r2SCAN ΔSCF on r2SCAN+rVV10 geometries predicts that a Si atom (bonded to 2 H and 2 N, and to N of the surface) of intact adsorbed SiH2(NEt2)2 on pristine (0001) facet of β-phase Si3N4 (coverage 0.67 × 10¹⁴ cm⁻²) (remark: not checked against measurements; the surface is metastable, as it has a lower form; partly dissociated, with a bond stretched by over 18%; at best metastable, as a reacted form is lower) has a silicon 2p3/2 core-level binding-energy shift relative to gas-phase BDEAS Si bonded to 2 H and 2 N of 0.64 eV, an initial-state part of the Si 2p3/2 shift (relative to Si bonded to 2 H and 2 N in gaseous SiH2(NEt2)2) of 1.95 eV and a final-state (screening) part of the Si 2p3/2 shift (relative to Si bonded to 2 H and 2 N in gaseous SiH2(NEt2)2) of -1.31 eV.